Compound	Space group	Method	Remark	Energy relative to the composition-weighted average of Ba₃Ta₂O₈ and Ca₃Ta₂O₈ in their R-3m forms [meV atom⁻¹]
BaCa2Ta2O8	R3m	SevenNet-0 (machine-learned potential)	doubtful: the cell and its end members may not have kept one structure	61.26